First-principles data

| Formula | System | Functional | Length of the new Ga-F bond in the product [Å] | Length of the new N-H bond in the product [Å] |
|---|---|---|---|---|
| GaN(101̄0) with all top-layer Ga and N atoms singly terminated by NH₂ and H, respectively | etch step *Ga + *NH + HF(g) + H2O(g) → *Ga-F + *NH-H + H2O(g) (HF splitting its H-F bond over Ga and NH, with H2O as the proton's relay), 0.99 nm² supercell | r2SCAN+rVV10 | 2.13 | 1.03 |